First-principles data

W₂Se₃Te (P3m1)
functional: PBE+D3(BJ)
ΔHf: -0.4 eV per atom

FeNbTe₄ (P2/m)
functional: rev-vdW-DF2
ΔHf: -0.2 eV per atom

ScYAlN3 (Imm2)
functional: SevenNet-l3i5 (machine-learned potential)
ΔHf: -1.4 eV per atom

Co₃Ni₃GeSi₂ (Pm)
functional: MACE-MPA-0 (machine-learned potential)
ΔHf: -0.4 eV per atom